{"formula": "amorphous InGaZnO4 of low density (5.53 g/cm³)", "case": "O atom (bonded to 2 In and 1 Zn; 3.87 Å from the defect) at an O vacancy (charge +2; the missing O was bonded to 2 In and 1 Zn; nearest metals Zn at 2.8 Å, In at 2.9 Å, Zn at 3.2 Å, In at 3.3 Å and Ga at 3.6 Å)", "xc": "r²SCAN", "remark": "not checked against measurements; a learned potential made the glass; without the cell's charged background, about 0.2 eV higher per unit of positive charge; with the core hole its sign may differ", "initial-state O 1s binding energy relative to the average for oxygen in the defect-free film [eV]": -0.05, "O 1s binding energy shift without final-state effects, relative to the same atom in the absence of the defect [eV]": 0.01}
{"formula": "amorphous In-Ga-Zn-O (In:Ga:Zn = 2:2:1)", "case": "O atom (bonded to 1 In, 1 Ga and 2 Zn; 2.73 Å from the defect) at interstitial H (charge +1; as a hydroxyl; nearest metals Ga at 2.4 Å, Ga at 2.4 Å, In at 2.9 Å, In at 3.1 Å and Ga at 3.1 Å)", "xc": "r²SCAN", "remark": "not checked against measurements; a learned potential made the glass; without the cell's charged background, about 0.2 eV higher per unit of positive charge; with the core hole its sign may differ", "initial-state O 1s binding energy relative to the average for oxygen in the defect-free film [eV]": -0.02, "O 1s binding energy shift without final-state effects, relative to the same atom in the absence of the defect [eV]": 0.22}
{"formula": "amorphous In-Ga-Zn oxide (In:Ga:Zn = 5:1:6)", "case": "O atom (bonded to 2 In and 2 Zn; 3.94 Å from the defect) at interstitial H (charge +1; as a hydroxyl; nearest metals In at 2.6 Å, In at 2.6 Å, In at 2.7 Å, In at 2.8 Å and Zn at 3.5 Å)", "xc": "r²SCAN", "remark": "not checked against measurements; a learned potential made the glass; includes a lasting rearrangement of the glass; without the cell's charged background, about 0.2 eV higher per unit of positive charge; with the core hole its sign may differ", "initial-state O 1s binding energy relative to the average for oxygen in the defect-free film [eV]": -0.11, "O 1s binding energy shift without final-state effects, relative to the same atom in the absence of the defect [eV]": 0.11}
{"formula": "amorphous gallium zinc oxide with an atomic Ga:Zn ratio of 5:1", "case": "O atom (bonded to 2 Ga and 1 Zn; 3.28 Å from the defect) at an O vacancy (charge +2; the missing O was bonded to 3 Ga; nearest metals Ga at 2.3 Å, Ga at 2.3 Å, Ga at 2.6 Å, Ga at 2.8 Å and Ga at 3.5 Å)", "xc": "r²SCAN", "remark": "not checked against measurements; a learned potential made the glass; without the cell's charged background, about 0.2 eV higher per unit of positive charge; with the core hole its sign may differ", "initial-state O 1s binding energy relative to the average for oxygen in the defect-free film [eV]": -0.13, "O 1s binding energy shift without final-state effects, relative to the same atom in the absence of the defect [eV]": 0.07}
{"formula": "amorphous In-Ga-Zn-O (In:Ga:Zn = 3:1:2)", "case": "O atom (bonded to 3 In; to 2 In and 1 Zn without the defect; 2.41 Å from the defect) at an O vacancy (charge +2; the missing O was bonded to 4 In; nearest metals In at 2.0 Å, In at 2.3 Å, In at 2.4 Å, In at 2.4 Å and Ga at 3.3 Å)", "xc": "r²SCAN", "remark": "not checked against measurements; a learned potential made the glass; includes a lasting rearrangement of the glass; without the cell's charged background, about 0.2 eV higher per unit of positive charge; with the core hole its sign may differ", "initial-state O 1s binding energy relative to the average for oxygen in the defect-free film [eV]": 0.34, "O 1s binding energy shift without final-state effects, relative to the same atom in the absence of the defect [eV]": 0.23}
{"formula": "amorphous In-Ga-Zn-O (In:Ga:Zn = 4:1:1)", "case": "O atom (bonded to 3 In; 3.41 Å from the defect) at interstitial H (charge -1; as a hydroxyl; nearest metals Ga at 2.4 Å, In at 2.6 Å, In at 2.7 Å, In at 2.8 Å and In at 3.2 Å)", "xc": "r²SCAN", "remark": "not checked against measurements; a learned potential made the glass; metals trap two of the electrons, and in HSE06 such forms are almost never as stable as charge +1; includes a lasting rearrangement of the glass; without the cell's charged background, about 0.2 eV higher per unit of positive charge; with the core hole its sign may differ", "initial-state O 1s binding energy relative to the average for oxygen in the defect-free film [eV]": -0.07, "O 1s binding energy shift without final-state effects, relative to the same atom in the absence of the defect [eV]": 0.06}
{"formula": "amorphous In-Ga-Zn-O (In:Ga:Zn = 4:2:3)", "case": "O atom (bonded to 2 In and 2 Zn; 3.40 Å from the defect) at interstitial H (charge -1; as a hydroxyl; nearest metals Ga at 2.3 Å, Zn at 2.5 Å, Zn at 2.5 Å, Zn at 2.5 Å and Ga at 2.6 Å)", "xc": "r²SCAN", "remark": "not checked against measurements; a learned potential made the glass; it may ionize in a larger cell; metals trap two of the electrons, and in HSE06 such forms are almost never as stable as charge +1; without the cell's charged background, about 0.2 eV higher per unit of positive charge; with the core hole its sign may differ", "initial-state O 1s binding energy relative to the average for oxygen in the defect-free film [eV]": -0.04, "O 1s binding energy shift without final-state effects, relative to the same atom in the absence of the defect [eV]": -0.08}
{"formula": "amorphous indium gallium oxide with an atomic In:Ga ratio of 2:1", "case": "O atom (bonded to 2 In and 1 Ga; 3.82 Å from the defect) at an O vacancy holding two H (charge 0; as two H on metals; the missing O was bonded to 3 In and 1 Ga; nearest metals Ga at 1.9 Å, In at 2.2 Å, In at 2.3 Å, In at 2.5 Å and In at 3.4 Å)", "xc": "r²SCAN", "remark": "not checked against measurements; a learned potential made the glass; with the core hole its sign may differ", "initial-state O 1s binding energy relative to the average for oxygen in the defect-free film [eV]": -0.36, "O 1s binding energy shift without final-state effects, relative to the same atom in the absence of the defect [eV]": 0.03}
{"formula": "amorphous In-Ga-Zn-O (In:Ga:Zn = 1:1:2)", "case": "O atom (bonded to 2 In and 2 Zn; 4.00 Å from the defect) at an O vacancy holding one H (charge +1; as H on metal; the missing O was bonded to 2 Ga and 1 Zn; nearest metals Ga at 1.7 Å, Ga at 1.9 Å, Zn at 2.0 Å, In at 3.2 Å and Zn at 3.4 Å)", "xc": "r²SCAN", "remark": "not checked against measurements; a learned potential made the glass; without the cell's charged background, about 0.2 eV higher per unit of positive charge; with the core hole its sign may differ", "initial-state O 1s binding energy relative to the average for oxygen in the defect-free film [eV]": -0.24, "O 1s binding energy shift without final-state effects, relative to the same atom in the absence of the defect [eV]": -0.02}
{"formula": "amorphous In-Ga-Zn oxide (In:Ga:Zn = 2:1:1)", "case": "O atom (bonded to 1 Ga and 2 Zn; 3.32 Å from the defect) at interstitial H (charge -1; as H on metal; nearest metals In at 1.8 Å, Ga at 2.4 Å, In at 2.6 Å, In at 3.2 Å and Zn at 3.4 Å)", "xc": "r²SCAN", "remark": "not checked against measurements; a learned potential made the glass; usually not the lowest form at this charge; includes a lasting rearrangement of the glass; without the cell's charged background, about 0.2 eV higher per unit of positive charge; with the core hole its sign may differ", "initial-state O 1s binding energy relative to the average for oxygen in the defect-free film [eV]": -0.57, "O 1s binding energy shift without final-state effects, relative to the same atom in the absence of the defect [eV]": -0.04}
{"formula": "amorphous indium zinc oxide with an atomic In:Zn ratio of 1:3", "case": "O atom (bonded to 4 Zn; 3.29 Å from the defect) at an O vacancy (charge +2; the missing O was bonded to 4 Zn; nearest metals Zn at 2.4 Å, Zn at 2.5 Å, Zn at 2.5 Å, Zn at 2.6 Å and Zn at 2.8 Å)", "xc": "r²SCAN", "remark": "not checked against measurements; a learned potential made the glass; without the cell's charged background, about 0.2 eV higher per unit of positive charge; with the core hole its sign may differ", "initial-state O 1s binding energy relative to the average for oxygen in the defect-free film [eV]": 0.58, "O 1s binding energy shift without final-state effects, relative to the same atom in the absence of the defect [eV]": 0.18}
{"formula": "amorphous In-Ga-Zn-O (In:Ga:Zn = 1:3:2)", "case": "O atom (bonded to 2 Ga and 1 Zn; 2.57 Å from the defect) at an O vacancy (charge 0; the missing O was bonded to 3 Ga; nearest metals Ga at 1.4 Å, Ga at 1.7 Å, Ga at 2.1 Å, Ga at 3.5 Å and Ga at 3.5 Å)", "xc": "r²SCAN", "remark": "not checked against measurements; a learned potential made the glass; with the core hole its sign may differ", "initial-state O 1s binding energy relative to the average for oxygen in the defect-free film [eV]": 0.60, "O 1s binding energy shift without final-state effects, relative to the same atom in the absence of the defect [eV]": 0.24}